r2SCAN gives Ti₄NiAg in Cmmm (on the lattice of Ti4PdAg) (remark: without LO-TO splitting) a top optical phonon of 298 cm⁻¹.
PBEsol gives WAg2 in Immm (remark: without LO-TO splitting) a top optical phonon of 170 cm⁻¹.
PET-OMAD-S (machine-learned potential) gives AgCuHfSe₃ in Cmcm (remark: without LO-TO splitting) a top optical phonon of 210 cm⁻¹.
PET-MAD-S 1.6 (machine-learned potential) predicts that Ag₂CdSnBr₆ in R3 (remark: without LO-TO splitting) has a top optical phonon of 154 cm⁻¹.
PBEsol gives FrAgCu₂Se₂ in C2/m (+1% biaxial strain in the (010) plane) (remark: without LO-TO splitting) a top optical phonon of 332 cm⁻¹.
PBEsol predicts that PtCoO₂ in R3̄m (+3% biaxial strain in the (10-10) plane) (remark: without LO-TO splitting) has a top optical phonon of 650 cm⁻¹. Measurements on unstrained PtCoO2 (delafossite, R-3m) find a highest zone-centre phonon of 728 cm⁻¹ (A1g, highest of Raman-active modes only, Raman scattering).
r2SCAN gives Na₂AcLaSe₄ in P2/m (on the lattice of Na2AcYSe4) (remark: without LO-TO splitting) a top optical phonon of 184 cm⁻¹.
HSE06 gives Fe₂PtPd in Cmmm (remark: without LO-TO splitting) a top optical phonon of 231 cm⁻¹.
PBEsol gives Rh3Zn2Sb in P-3m1 (+2% uniaxial strain along [11-20]) (remark: without LO-TO splitting) a top optical phonon of 210 cm⁻¹.
r²SCAN+D3(BJ) gives Zr₂SSeTe₂ in P3m1 (remark: without LO-TO splitting) a top optical phonon of 290 cm⁻¹.
PBEsol gives Fe₃Mo₃Pt₂ in R32 (remark: without LO-TO splitting) a top optical phonon of 260 cm⁻¹.
r2SCAN predicts that Ag₄NiAu in P4/mmm (remark: without LO-TO splitting) has a top optical phonon of 212 cm⁻¹.